Computed values

Calculations on a neutral vacant Hf site (VHf) in monoclinic hafnium cobalt nickel silicide (HfCoNiSi2) in C2/m (vs. pure elements, 30 atoms/cell) with SevenNet-0 (machine-learned potential) yield a formation energy of 3.36 eV.